First-principles data

Task: estimate the HSE06@PBE result for the (11-20) surface of ordered Ba0.5Ca0.5F2 (space group #166) (film thickness 4.2 Å).
Answer: ionization energy 8.64 eV

Task: estimate the r2SCAN+D3(BJ) result for an isolated sheet of S2 Se4 Sn3 (space group #12) (2-layer stack).
Answer: ionization energy 6.39 eV

Q: What does LAK give for an isolated sheet of Cd1 Cl2 (space group #166) (3-layer stack)?
A: The ionization energy is 8.49 eV.

Q: What does LDA give for a sheet of 2H-WTe2 (space group P63/mmc) (1 layer)?
A: The ionization energy is 4.80 eV.

Measurements on SnO (P4/nmm) find an ionisation energy of 4.65 eV (film, p-type, measured in air, photoelectron spectroscopy in air).
Task: estimate the LDA result for an isolated sheet of alpha-SnO (3-layer stack).
Answer: ionization energy 4.47 eV

Q: What does RPBE give for the (11-20) surface of Cu1 In1 S1 Se1 (space group #160) (film thickness 8.0 Å)?
A: The ionization energy is 4.44 eV.

Q: What does rSCAN give for the (11-20) surface of C2 F1 Sc3 (space group #164) (film thickness 6.6 Å)?
A: The ionization energy is 3.42 eV.

Task: estimate the RPBE result for an isolated sheet of Bi1 Ga1 S3.
Answer: ionization energy 5.97 eV

Task: estimate the LAK result for the (001) surface of wolframite NiWO4 (film thickness 7.4 Å).
Answer: ionization energy 7.94 eV

Task: estimate the PBE result for the (10-10) surface of Ag1 F2 H1 (space group #166) (film thickness 7.8 Å).
Answer: ionization energy 6.11 eV

Task: estimate the rev-vdW-DF2 result for an isolated sheet of Bi1 Sb1 Sn1 Te4 (space group #160) (2-layer stack) (remark: doubtful).
Answer: ionization energy 4.96 eV

Q: What does HSE06 give for the (110) surface of chalcopyrite LiInTe2 (space group I-42d) (9.2 Å film)?
A: The ionization energy is 6.15 eV.